{"compound": "Sn3CdS4", "space_group": "P-43m", "method": "r2SCAN+rVV10", "median energy of optical excitations [eV]": 4.042}